Calculated properties

At the PBEsol level, ZnAgCaSi2 (#119) (+3% biaxial strain in the (001) plane) (remark: without LO-TO splitting) shows a maximum zone-center phonon frequency (no LO-TO splitting) of 454 cm⁻¹.

At the AM05 level, AlGa3N4 (#160) shows an average volume per atom of 11.1 Å3/atom.

According to r2SCAN, Mn3Al2Hf (#123) has a frequency of the lowest Γ-point optical mode (negative values denote imaginary frequencies) of 116.6 cm⁻¹.

At the TASK level, AuCsO2 (#12) shows a harmonic mean of the directional hole effective masses of 1.403 m₀ and a median ħω of optical transitions of 7.395 eV.

According to HSE06, Li2RbSbBr6 (#148) (-0.8% biaxial strain in the (0001) plane) has a frequency of the lowest Γ-point optical mode (negative values denote imaginary frequencies) of 37.96 cm⁻¹.

According to vdW-DF-cx, MgCaK2As2 (#115) has an average volume per atom of 29.7 Å3/atom.

According to r2SCAN+SOC, MgYGaGe2 (P3m1) has an average volume per atom of 21.7 Å3/atom.

According to PBEsol, Ga3InAs2Sb2 (#38) has a frequency of the lowest Γ-point optical mode (negative values denote imaginary frequencies) of 39.08 cm⁻¹.

According to MACE-MPA-0 (machine-learned potential), In3CuNi2 (#65) has a K0 of 87 GPa.

At the HISS level, Pt3SrSi2 (#191) (remark: doubtful) shows a density of states within about 0.2 eV of the Fermi energy of 0.466 states/eV per atom.

At the PET-OMAD-S (machine-learned potential) level, Cd3HgSTe3 (R3m) shows an arithmetic mean of the Voigt and Reuss shear moduli of 13.20 GPa, a Young's modulus E in the Hill approximation of 35.95 GPa, an elastic stiffness coefficient c11 of 64.24 GPa, an elastic stiffness coefficient c12 of 33.20 GPa, an elastic stiffness coefficient c13 of 30.87 GPa and an elastic stiffness coefficient c33 of 71.93 GPa.

At the LDA level, L12 Ru3Nb (+1% uniaxial strain along [001]) shows an average volume per atom of 14.1 Å3/atom.

According to r2SCAN+rVV10, AlBN2 (#8) (-0.75% biaxial strain in the (001) plane) has a longest N bond length in the first coordination shell of 1.501 Å and a perpendicular strain ε⊥ along the (001) normal of 0.218 %.

At the r2SCAN+D3(BJ) level, Al4CuRh (#156) shows a ρλ along the c-axis of 9.643 10⁻¹⁶ Ω m².

At the DD-RSH-CAM+SOC level, BeZn3Te4 (P-4m2) (-2.4% biaxial strain in the (100) plane) shows a calculated smallest valence-to-conduction band gap at the same k-point of 2.324 eV.

According to PBEsol, Ir2SbAsSe2 (#4) (-1.5% uniaxial strain along [001]) has an average volume per atom of 18.4 Å3/atom.

At the PBEsol level, Ba2TiOS3 (Immm) (on the lattice of Ba2HfOS3) shows a frequency of the lowest Γ-point optical mode (negative values denote imaginary frequencies) of -477.5 cm⁻¹.

At the r2SCAN level, AlTiCo10 (#44) (remark: doubtful) shows a density ρ of 8.156 g/cc, a mean nearest-neighbor separation of 2.441 Å, a unit-cell edge length a of 7.407 Å, a length of lattice vector b of 8.165 Å, a c lattice constant of 4.472 Å and a mean bond length at the Al site for 12-fold coordination of 2.521 Å.

At the SevenNet-0 (machine-learned potential) level, IrPbRbH6 (#216) shows a heat of formation of -0.20 eV/atom.

At the PET-OMAD-S (machine-learned potential) level, AlScMg2 (#123) shows a heat of formation of -0.18 eV/atom.

According to PBEsol, AgCu7 (P4/mmm) has a density of states within about 0.2 eV of the Fermi energy of 0.295 states/eV per atom, an arithmetic mean of the Voigt and Reuss shear moduli of 55.41 GPa, a Young's modulus E in the Hill approximation of 148.9 GPa, an elastic stiffness coefficient c11 of 244.2 GPa, an elastic stiffness coefficient c12 of 93.49 GPa and an elastic stiffness coefficient c13 of 143.1 GPa.

According to LDA, GaInTe (#156) (+2% uniaxial strain along [0001]) has an average volume per atom of 25.8 Å3/atom.

At the r2SCAN level, InSc2CuN (#123) shows a density of states within about 0.2 eV of the Fermi energy of 0.431 states/eV per atom, a bare in-plane plasma frequency ωp,ab of 4.534 eV, a ⟨ρλ⟩ (orientational average) of 14.48 10⁻¹⁶ Ω m² and a product of resistivity and electron mean free path in the ab plane of 14.36 10⁻¹⁶ Ω m².

According to B1WC, MgP (#139) has a calculated energy gap of 0.79 eV.

According to HSE06, chalcopyrite silver indium telluride (remark: doubtful: it includes the strain energy of another functional's geometry) has a heat of formation of -0.42 eV/atom. Measurements on it find a formation enthalpy of -123 kJ/mol.

At the PBEsol level, ZrRh (Cmcm) shows a λep of 0.513 and a mean free path of electrons at 300 K of 4.590 nm.

At the GFN1-xTB (tight binding) level, Al3Ga2TlAs6 (#156) shows an arithmetic mean of the Voigt and Reuss shear moduli of 19.86 GPa, a Young's modulus E in the Hill approximation of 52.99 GPa, an elastic stiffness coefficient c11 of 84.82 GPa, an elastic stiffness coefficient c12 of 40.96 GPa, an elastic stiffness coefficient c13 of 29.55 GPa and an elastic stiffness coefficient c33 of 110.2 GPa.

At the BEEF-vdW level, Mo5Nb2Ti (#139) shows a density of states within about 0.2 eV of the Fermi energy of 0.791 states/eV per atom.

At the DD-PBE0 level, MgRbAsCl6 (#149) shows a calculated smallest valence-to-conduction band gap at the same k-point of 5.880 eV.

According to MACE-MPA-0 (machine-learned potential), HgCd2Mg2Te5 (#44) (-0.8% biaxial strain in the (100) plane) has an average volume per atom of 35.7 Å3/atom.

At the optPBE-vdW level, Mg2TiO4 (magnesium orthotitanate) (#74) (remark: doubtful: it includes the strain energy of another functional's geometry) shows a heat of formation of -3.15 eV/atom. In the lab, Mg2TiO4 (Fd-3m) shows a formation enthalpy of -2164 kJ/mol (298 K).

According to r2SCAN+D3(BJ), Pb2MgI6 (#12) (+1.5% uniaxial strain along [010]) has an average volume per atom of 40.9 Å3/atom.